First-principles data

trigonal Au$_{3}$CuSn$_{4}$ (space group No. 164), Bi$_{\mathrm{Sn}}$ defect (site 1 of 4), 1 in every 24 substituted
functional: SevenNet-l3i5 (machine-learned potential)
substitution energy: 0.20 eV

FeRhCo2N (space group P2/m), O substituting for N, 1 in 6
functional: HSE
remark: doubtful: it includes the strain energy of another functional's geometry
substitution energy: -1.30 eV

Cs2RbNbOF5 (space group I4mm), Ta substituting for Nb, 1 in 4
functional: r2SCAN+SOC
remark: doubtful: a missing or small moment may come from starting with too little spin, or none
substitution energy: 0.04 eV

monoclinic GaIn$_{7}$Se$_{4}$Te$_{4}$ (space group No. 6), Bi$_{\mathrm{Te}}$ defect (site 1 of 4), 1 in every 8 substituted
functional: LDA
remark: doubtful: it includes the strain energy of another functional's geometry
substitution energy: 1.32 eV

TiHfCN (space group Pmm2), Sn substituting for Ti (next to 2 C and 4 N), 1 in 8
functional: MACE-MPA-0 (machine-learned potential)
substitution energy: 5.40 eV

rhombohedral AsGaSZn (space group No. 160), In$_{\mathrm{Ga}}$ defect, 1 in every 13 substituted
functional: HSE
remark: doubtful: it includes the strain energy of another functional's geometry
substitution energy: 0.50 eV

orthorhombic Ca$_{2}$In$_{8}$Sn (space group No. 65), Ga$_{\mathrm{In}}$ defect (site 3 of 3), 1 in every 24 substituted
functional: GGA-PBEsol
substitution energy: 0.14 eV

orthorhombic CuGeO3 (space group Pmma), Ni substituting for Ge, 1 in 6
functional: HSE
remark: not the ground state; doubtful: it includes the strain energy of another functional's geometry
substitution energy: 4.41 eV